DFT results

Crystal	Symmetry	Method	Remark	Result
CsTh2I5	#57	r2SCAN+rVV10	with spin-orbit coupling	energy relative to competing phases 62 meV/atom
ZrOsP	#189	r²SCAN	with spin-orbit coupling	energy relative to competing phases 38 meV/atom
BaZrSeS2	#127	r2SCAN+rVV10	-	energy relative to competing phases 15 meV/atom
Ag16Cd7PdSi8Se24S8	P1	HSEsol	-	energy relative to competing phases 49 meV/atom
Li17MnTiTa17O36	#8	r²SCAN	-	energy relative to competing phases 20 meV/atom
Rb2GeBr4	#62	r²SCAN	-	energy relative to competing phases 15 meV/atom
NaGdOs3Si3	#129	r²SCAN	-	energy relative to competing phases 23 meV/atom; DOS(EF) 0.29 per eV per atom
K4Na2(O2)3	#61	HSE06+D3	-	energy relative to competing phases 19 meV/atom
Cu16Zn7InSn8PTe7Se24	#8	HSEsol	-	energy relative to competing phases 24 meV/atom
HfFeAl	#63	r²SCAN	-	energy relative to competing phases 7 meV/atom; E_coh 5.27 eV atom⁻¹; DOS(EF) 0.40 per eV per atom
NaSc3Ga4Hf2N10	#160	r²SCAN	-	energy relative to competing phases 30 meV/atom
Cu7Sn6Bi2	#164	r²SCAN	with spin-orbit coupling	energy relative to competing phases 51 meV/atom
Y3O2	#194	r²SCAN	-	energy relative to competing phases 79 meV/atom; DOS(EF) 0.27 per eV per atom
La4Be61Si6	#150	r²SCAN	-	energy relative to competing phases 34 meV/atom; E_coh 3.97 eV atom⁻¹; DOS(EF) 0.13 per eV per atom
Sc8B8N3Cl	#156	r²SCAN	-	energy relative to competing phases 32 meV/atom; E_coh 6.22 eV atom⁻¹; DOS(EF) 0.23 per eV per atom
Sc9B6N4H4	#156	r²SCAN	-	energy relative to competing phases 33 meV/atom; DOS(EF) 0.22 per eV per atom
Pb7PdAl16Se16S16	P2	HSEsol	with spin-orbit coupling	energy relative to competing phases 44 meV/atom
As6S5	#1	r2SCAN+rVV10	-	energy relative to competing phases 24 meV/atom
ordered In0.2Ga0.7Al0.1As	#1	r2SCAN+rVV10	-	energy relative to competing phases 8 meV/atom; E_coh 3.48 eV atom⁻¹
Nb16InPbSi6C8	#187	r²SCAN	-	energy relative to competing phases 92 meV/atom; E_coh 6.72 eV atom⁻¹; DOS(EF) 0.37 per eV per atom
ZnAl2GeAs4	Cmc21	r²SCAN	-	energy relative to competing phases 27 meV/atom
CdBe3Se4	#33	r2SCAN+rVV10	-	energy relative to competing phases 29 meV/atom
MgMo3Te4	#2	r²SCAN	with spin-orbit coupling	energy relative to competing phases 43 meV/atom
Sc2NCl2	#166	r2SCAN+rVV10	-	energy relative to competing phases 121 meV/atom; E_coh 5.39 eV atom⁻¹; DOS(EF) 0.32 per eV per atom
NaTa11B4Bi2	#47	r²SCAN	-	energy relative to competing phases 70 meV/atom; DOS(EF) 0.39 per eV per atom
Hf3InPbB2N	#160	r²SCAN	with spin-orbit coupling	energy relative to competing phases 91 meV/atom
Ni9O14	#2	r2SCAN+U	-	energy relative to competing phases 69 meV/atom
Os2HfSn	#225	r2SCAN+rVV10	with spin-orbit coupling	energy relative to competing phases 62 meV/atom
ScAg3Hg2	#189	r²SCAN	-	energy relative to competing phases 25 meV/atom; DOS(EF) 0.34 per eV per atom
AuInO2	#194	r²SCAN	with spin-orbit coupling	energy relative to competing phases 41 meV/atom
La2BC	#12	r²SCAN	-	energy relative to competing phases 24 meV/atom; DOS(EF) 0.60 per eV per atom
Na8Mg9Al6SiP16	P1	r²SCAN	-	energy relative to competing phases -1 meV/atom